{"compound": "Hf2Si2O5N2 with an amorphous structure", "system": "one H2O molecule, at one cell's bottleneck, in a ring of 2 Hf, 4 Si, 1 N and 5 O atoms, centred 1.72 Å from the nearest atom of the undisturbed glass, closest contact H to O 1.38 Å, at the transition state", "method": "r²SCAN+rVV10", "remark": "a learned potential made the glass; for the intact gas, which may also react with the glass", "7th highest harmonic normal-mode frequency of the gas species with the glass network fixed [cm-1]": 530, "8th highest harmonic normal-mode frequency of the gas species with the glass network fixed [cm-1]": 370}